{"compound": "copper gold aluminum telluride CuAuAl₂Te₄", "space_group": "#82", "system": "at a pressure of 2 GPa", "method": "DFT (LDA)", "CBM effective mass [m0]": 0.07}
{"compound": "C6H14N4O6", "space_group": "P21/c", "system": "+3% biaxial strain in the (100) plane", "method": "DFT (LDA)", "remark": "doubtful", "CBM effective mass [m0]": 7.43}
{"compound": "Cu₂SiSe₃", "space_group": "#14", "system": "biaxial ε∥ = +0.75%, (001) plane", "method": "DFT (PBEsol)", "CBM effective mass [m0]": 0.12}
{"compound": "indium gallium sulfide InGaS₃", "space_group": "#169", "system": "-4.5% uniaxial strain parallel to [0001]", "method": "DFT (PBEsol)", "CBM effective mass [m0]": 0.21}
{"compound": "Ga₃BP₄", "space_group": "#121", "system": "I4̄2m ordering", "method": "DFT (PBEsol)", "CBM effective mass [m0]": 0.31}
{"compound": "cinnabar (HgS)", "space_group": "P3221", "system": "+4.5% shear strain between [1-100] and [11-20]", "method": "HSE06+D3", "CBM effective mass [m0]": 0.54, "measured": "unstrained HgS (zinc blende, F-43m): electron mass = 0.05 m_e"}
{"compound": "15R-zinc sulphide", "space_group": "#160", "system": "biaxial ε∥ = +4.5%, (0001) plane", "method": "DFT (LDA)", "CBM effective mass [m0]": 0.16, "measured": "unstrained ZnS (phase not stated): electron mass = 0.28 m_e (at Γ)"}
{"compound": "C₅H₇N₁₁O₆", "space_group": "#2", "system": "at a pressure of 0.5 GPa", "method": "r2SCAN+D3(BJ)", "remark": "doubtful", "CBM effective mass [m0]": 4.01}
{"compound": "C4H8N10O8", "space_group": "P-1", "system": "-3% biaxial strain in the (001) plane", "method": "r2SCAN+D3(BJ)", "remark": "doubtful", "CBM effective mass [m0]": 4.95}
{"compound": "carbon dioxide", "space_group": "#60", "method": "DFT (LDA)", "remark": "doubtful: the pseudopotential, basis or grid may have caused an error", "CBM effective mass [m0]": 2.67}
{"compound": "ordered Mg₀.₆₂₅Zn₀.₃₇₅S", "space_group": "#6", "method": "DFT (r2SCAN)", "CBM effective mass [m0]": 0.25}
{"compound": "ordered AlAs₀.₈Sb₀.₂", "space_group": "#82", "system": "+2.25% uniaxial deformation along [001], cell otherwise fixed", "method": "DFT (PBEsol)", "CBM effective mass [m0]": 0.32}
{"compound": "Ga₂Se₂S", "space_group": "#160", "method": "sX-LDA", "remark": "doubtful: the cells may differ in a second way, such as a distortion that only some of them made, so their differences needn't come from the stated change", "CBM effective mass [m0]": 0.13}
{"compound": "platinum(IV) oxide", "system": "2D form", "method": "DFT (r2SCAN)", "CBM effective mass [m0]": 1.44}
{"compound": "C₃₀H₁₂O₄", "space_group": "#2", "system": "at a pressure of 4 GPa", "method": "r2SCAN+rVV10", "CBM effective mass [m0]": 2.04}
{"compound": "HfIn₂Br₂I₄", "space_group": "#12", "method": "DFT (PBEsol)", "remark": "doubtful", "CBM effective mass [m0]": 0.91}
{"compound": "dicalcium aluminate", "space_group": "#71", "method": "DFT (LDA)", "CBM effective mass [m0]": 0.50}
{"compound": "Pb₂GeBr₆", "space_group": "#166", "method": "MGGAC", "CBM effective mass [m0]": 0.60}
{"compound": "C2H4N2O2", "space_group": "P21/c", "method": "HISS+SOC", "CBM effective mass [m0]": 1.12}
{"compound": "cesium bismuth sulfide CsBiS₂", "space_group": "#160", "method": "DFT (PBEsol)", "CBM effective mass [m0]": 0.22}
{"compound": "YGeTaO₆", "space_group": "#162", "method": "SCAN+rVV10", "CBM effective mass [m0]": 2.01}
{"compound": "cadmium titanium nitride CdTiN₂", "space_group": "#156", "method": "TASK", "CBM effective mass [m0]": 0.32}
{"compound": "C26H18Se2", "space_group": "P-1", "system": "at 1 GPa", "method": "r2SCAN+D3(BJ)", "remark": "doubtful", "CBM effective mass [m0]": 7.65}
{"compound": "ordered Ga₀.₅Al₀.₅As", "space_group": "#115", "method": "DFT (LDA)", "CBM effective mass [m0]": 0.07}